Simulation summary

1. CaAg2In in P63/mmc, (10-10) surface, 12.3 Å film: hybrid DFT (HSE06) calculated bandgap 0.00 eV
2. BaSrRhGe in R3m, No. 160: r2SCAN+SOC (remark: doubtful) mean carrier speed at the Fermi energy 2.342 10⁵ m/s
3. Ta₃Nb₂Au in Cmmm, No. 65: DFT (r2SCAN) enthalpy of formation -0.06 eV per atom
4. Pt9Sn2Sb in P4/mmm, Ir substituting for Pt (site 2 of 4), 1 in 18: DFT (r2SCAN) energy of substitution 0.50 eV
5. Ca2PdH4 in I4/mmm, neutral Pd vacancy, 35-atom cell, from the pure elements: DFT (PBEsol) defect formation energy 1.72 eV
6. TiV₅Ag₈ in Amm2, No. 38: DFT (r2SCAN) (remark: doubtful) volume 16.6 Å³ per atom
7. CaLa2O2 in I4/mmm, (101) surface, 12.0 Å film: DFT (r2SCAN) work function 2.08 eV
8. Zr₆B₂CS₃ in P1̄, No. 2: hybrid DFT (HSE06) electronic DOS in a window of about ±0.4 eV centered on the Fermi energy 0.262 states/eV per atom
9. 2H-SnS2 in P-3m1, Ta substituting for Sn, 1 in 9: r2SCAN+rVV10 maximum local spin moment 0.398 Bohr magnetons
10. Ti₃MoRh₂ in P3̄m1, No. 164, (101̄0)-oriented surface, 7.5 Å film: DFT (r2SCAN) work function 3.58 eV
11. LaSc₂In₃ in P4/mmm, No. 123: DFT (PBEsol) unit-cell parameter a 3.592 Å, lattice constant c 11.19 Å
12. Pt₂S₃Se in Pm, No. 6: HSE06+D3(BJ) calculated largest spacing between adjacent energy levels near the Fermi level 0.846 eV, calculated E_LUMO − E_HOMO 0.846 eV